According to PBEsol, the MnCoPdNi (110) surface in Pmm2 (t$_{film}$ = 8.5 Å) has a mean distance to the closest neighbouring atom of 2.440 angstrom, a vertical distance between the film's topmost and bottommost nuclei of 6.632 angstrom and a closest atom–atom distance of 2.384 angstrom.
At the PBE level, ZnCd$_5$S$_2$Se$_4$ in R3 shows a calculated band gap E$_g$ of 0.8 eV.
At the HSE06@PBE level, the (110) surface of MgCdS2 in P4/mmm (15.9 Å film) shows a calculated band gap E$_g$ of 1.1 eV.
According to LDA, MoWSi$_4$ in Cmmm has a density of states within about 0.4 eV of the Fermi energy of 0.128 states/eV per atom.